Within B3LYP, Al3As2Sb in I-4m2 (-1% biaxial strain in the (001) plane) is found to have a computed bandgap of 2.46 eV.
Within PBE+D3(BJ), HfSSe in P-6m2 is found to have a volume of 22.8 Å³/atom.
Within DFT-PBEsol, cubic LaAlO3 (+2.4% biaxial strain in the (001) plane, other dimensions held) is found to have an E_strain of 17.04 meV atom⁻¹ and a ⟨σ∥⟩ (tension positive) of 10.37 GPa.
WMo3Se2Te6 in P3m1 was studied in DFT (r2SCAN), where its directionally averaged hole effective mass (harmonic mean) equals 0.679 m_0.
Within DFT-PBEsol, Pb2HfTiO6 in Amm2 is found to have a lowest zone-center optical phonon frequency (negative if imaginary) of 19.52 1/cm.
In4PAs3 in Pmm2 was studied in PET-OMat-S (machine-learned potential), where its E_form equals -0.23 eV per atom.
Within r2SCAN+rVV10, NbMoN2 in P-3m1 (+2% biaxial strain in the (0001) plane) is found to have an average DOS within approximately ±0.2 eV of the Fermi level of 0.411 states/eV per atom and a Fermi-surface average of vF of 5.689 10⁵ m/s.
Within PBE+D3(BJ), B4N3As in P-6m2 is found to have a volume of 11.3 Å³/atom.